Simulation summary

- thermally activated ALD of ruthenium on Ru(0001) using Ru(η5-C5H4Et)(η5-2,4-Me2C5H5)/(CH3)2NNH2 cycles, doses: 10 Pa for 2 s then 100 Pa for 10 s, with 5 s purges, dmpd: 2,4-dimethylpentadienyl: a mean-field microkinetic model on rev-vdW-DF2 (worse than guessing on published processes) (remark: this model missed its lab check; the model has no sink for the precursor's carbon, so any that stays limits growth; no growth of Ru, with solid C favoured; that may be false, as this functional puts deposition too far uphill) net Ru growth per cycle (100 °C) 0.00 atoms/nm², net Ru growth per cycle (200 °C) 0.00 atoms/nm², net Ru growth per cycle (300 °C) 0.00 atoms/nm², net Ru growth per cycle (400 °C) 0.094 atoms/nm²